one HF molecule on free-standing graphene with a divacancy whose 4 rim atoms are replaced by O by RPBE-D3(0) on r2SCAN+rVV10 geometries (remark: r2SCAN+rVV10 missed its lab check on the few such cases measured; partly strain, at r2SCAN+rVV10's lattice constant) -> energy relative to the free gas (at the transition state for passing through) 3.30 eV, barrier to pass through the sheet from its physisorption well 3.58 eV